Computed values

monoclinic Sc2CoRu2Ir [C2/m, no. 12] by HSE06 (remark: doubtful: the reference from which the result counts may be unsound) → energy relative to the composition-weighted average of Sc2Ru3Ir and Sc2Co3Ir in their R-3m forms -193.1 meV/atom